Simulation summary

* NiAu4Zn3 (No. 123), (110) surface, 4.4 Å thin film: DFT-r2SCAN (remark: doubtful) density of states within about 0.2 eV of the Fermi level 0.461 states/eV per atom
* C14 Laves phase Na2Ba (P63/mmc): DFT-PBEsol density of states within about 0.4 eV of the Fermi level 0.822 states/eV per atom
* CuAl2Se4 (No. 121), (101) surface, 14.3 Å thin film: DFT-r2SCAN surface energy 0.6 J/m2
* Sc3Zr5N8 (R-3m), neutral Sc vacancy, 32-atom cell, from the pure elements: DFT-r2SCAN defect formation energy 4.0 eV
* RhAu7 (No. 225), silver replacing gold (next to 12 Au), 1/28 substitution: optB88-vdW density of states within about 0.4 eV of the Fermi level 0.600 states/eV per atom
* Ta2Mo4BC3 (No. 38): DFT (LDA) (remark: doubtful: it includes the strain energy of another functional's geometry) energy of formation 0.0 eV/atom
* Cu2Sb-type MnAlGe (No. 129), copper replacing manganese, 1/8 substitution: DFT (LDA) (remark: doubtful: it includes the strain energy of another functional's geometry) substitution energy 0.7 eV
* Ga4TeSeS2 (No. 6), 2D sheet, 1-layer: r2SCAN+D3(BJ) (remark: doubtful) ionization energy 5.5 eV